Simulation summary

[r²SCAN] amorphous oxide of Ga and Zn in the atomic ratio 5:1, 12 O atoms (those within 4 Å of the defect) at interstitial H (charge -1; as H on metal; nearest metals Ga at 1.5 Å, Zn at 2.2 Å, Ga at 2.7 Å, Ga at 3.0 Å and Ga at 3.3 Å) (remark: not checked against measurements; a learned potential made the glass; usually not the lowest form at this charge; includes a lasting rearrangement of the glass; without the cell's charged background, about 0.2 eV higher per unit of positive charge): mean initial-state O 1s binding-energy shift (relative to the same atoms without the defect) = -0.01 eV
[r²SCAN] non-crystalline In–Ga–Zn oxide with [In]:[Ga]:[Zn] = 2:1:3, 13 O atoms (those within 4 Å of the defect) at an O vacancy holding one H (charge +1; as H on metal; the missing O was bonded to 1 Ga and 3 Zn; nearest metals Zn at 1.8 Å, Zn at 2.0 Å, Zn at 2.3 Å, Ga at 2.9 Å and Zn at 3.4 Å) (remark: not checked against measurements; a learned potential made the glass; without the cell's charged background, about 0.2 eV higher per unit of positive charge): mean initial-state O 1s binding-energy shift (relative to the same atoms without the defect) = 0.03 eV